Computed values

Calculations on CsHf3B9 (space group P6/mmm) with r2SCAN yield a calculated E_gap of 0.00 eV. With r2SCAN, we obtain for SrCa2MoO6 (space group #2) a net spin moment of 0.00 μB per atom. Calculations on Ti7Al3B20 (space group Pmmm) with r2SCAN yield a calculated E_gap of 0.00 eV. Calculations on Zr5Ge2 (space group #15) with r2SCAN yield a crystal density of 6.76 g cm⁻³, a ΔE vs. competing phases of 107 meV per atom, an E_coh of 5.76 eV per atom and a DOS at the Fermi level of 0.74 per eV per atom. Calculations on the (21-30) surface of Rh3Sn2B (space group P6/mmm) with PBEsol yield a surface energy σ of 1.60 J m⁻². Calculations on CsTa14Si14N35 (space group #147) with r2SCAN yield a heat of formation of -1.24 eV per atom. With r2SCAN, we obtain for LiNiAlI6 (space group R3) (remark: the magnetic order is undecided) a maximum local magnetic moment of 1.44 μB, a saturation magnetic polarisation Js of 0.08 T and an E(lowest non-FM order) − E(FM) of 0.0 meV per magnetic atom. Calculations on MgGeP2 (space group Pna21) with a search for surface states (r2SCAN) (remark: may differ on a face or cut of like energy) yield a calculated extent of unoccupied surface states into the band gap of 0.21 eV, a calculated extension of filled surface states into the gap from the valence band edge of 0.00 eV and a calculated total in-gap energy width of surface states of 0.21 eV. Calculations on Lu2HfO4Se (space group #166) with r2SCAN yield a calculated minimum direct band gap of 3.05 eV. Calculations on AcSeF (space group P4/nmm) with the study of doping limits (r2SCAN, against HSE06's band edges) yield an EF − EV at the p-type doping limit of 0.20 eV and an n-type Fermi-level limit below EC of -0.89 eV. With r2SCAN, we obtain for Li2SrSiO4 (space group P3121) a crystal density of 3.56 g cm⁻³, a ΔE vs. competing phases of -20 meV per atom and an E_coh of 5.50 eV per atom. With r2SCANh, we obtain for K2Li3MnO4 (space group #142) a maximum local magnetic moment of 3.08 μB, a saturation magnetic polarisation Js of 0.00 T and an E(lowest non-FM order) − E(FM) of -7 meV per magnetic atom. With r2SCAN, we obtain for Ti7Ru3Pt6N3 (space group Pm-3m) a bulk modulus of 258 GPa. Calculations on BaTiN2 (space group Cmce) with HSE06 yield a calculated E_gap of 2.23 eV. With r2SCAN, we obtain for half-Heusler CuCdSb(210) (slab: large) a r²SCAN ΔE_ads(H) of -0.01 eV. With HSE06, we obtain for Sr3GeO4(O2) (space group #60) a calculated E_gap of 5.29 eV. With r2SCAN, we obtain for Na2ZnCoO4 (space group #13) a bulk modulus of 129 GPa. Calculations on Ag8Ru8O27 (space group #160) with r2SCAN yield a G-modulus of 82 GPa and a Young's modulus of elasticity of 208 GPa. When NaTaO3 (Pnma) is measured, the density is 7.127 g/cm³ (single crystal). Calculations on cubic NaTaO3 (space group #221) with r2SCAN yield a crystal density of 6.82 g cm⁻³, a ΔE vs. competing phases of 24 meV per atom and an E_coh of 6.39 eV per atom. Calculations on CaBe8N6 (space group #139) with r2SCAN yield a crystal density of 2.52 g cm⁻³ and an E_coh of 5.17 eV per atom. With r2SCAN+rVV10, we obtain for Na2C12(BH4) (space group #156) a bulk modulus of 114 GPa. With r2SCAN, we obtain for Sc5O4N2 (space group #164) a V/N of 11.2 Å^3/atom. Calculations on Ba3Sr3Be2O8 (space group #1) with r2SCAN yield a V/N of 16.1 Å^3/atom. With r2SCAN+rVV10, we obtain for BeF2(201) (space group #8) a surface energy σ of 0.46 J m⁻².